First-principles data

In3Ga3S3Te2Se, sheet by HSE06 (remark: doubtful: it includes the strain energy of another functional's geometry) → mixing energy relative to isostructural InGaSSe and InGaSTe sheets -3.014 meV per atom